{"compound": "ordered Mo0.5W0.5Al2", "space_group": "#65", "method": "HSE06", "volume per atom [Å³ per atom]": 15.2}
{"compound": "AgCuBi2Se4", "space_group": "#82", "system": "at 4 GPa", "method": "PBE0-1/3", "computed direct band gap [eV]": 2.509}